DFT results

Q: What does LDA give for rhombohedral InB5P6 in R3?
A: The mean electron mass is 0.33 electron masses.

Task: estimate the EV93 result for trigonal Cu2ScYO4 in P-3m1.
Answer: mean electron mass 1.02 electron masses

Q: What does r²SCAN give for tetragonal Y2GeMoO8 in I-4?
A: The mean electron mass is 2.84 electron masses.

Task: estimate the LDA result for orthorhombic ordered Mg0.25Cd0.75S0.5Te0.5 in Amm2.
Answer: mean electron mass 0.09 electron masses

Task: estimate the r²SCAN result for AlIn3GeO8 in Cm.
Answer: mean electron mass 0.26 electron masses

Task: estimate the PBEsol result for cubic ordered TiPtSn0.75Si0.25 in P-43m.
Answer: mean electron mass 0.69 electron masses

Task: estimate the r2SCAN+rVV10 result for cubic Mg6NPAs2 in Fm-3m.
Answer: mean electron mass 0.10 electron masses

Q: What does EV93 give for monoclinic ordered AgAlS1.5Te0.5 in C2?
A: The mean electron mass is 0.25 electron masses.

Task: estimate the r²SCAN result for tetragonal ordered PtSe0.25S0.75 in I-42m.
Answer: mean electron mass 0.96 electron masses

Q: What does LDA give for Rb2In4IClBr4 in Cmmm?
A: The mean electron mass is 0.32 electron masses.

Task: estimate the LDA result for Li2TlGaSe4 in I-4.
Answer: mean electron mass 0.21 electron masses

Q: What does r2SCAN+D3(BJ) give for rhombohedral MgCaPCl in R-3m?
A: The mean electron mass is 0.45 electron masses.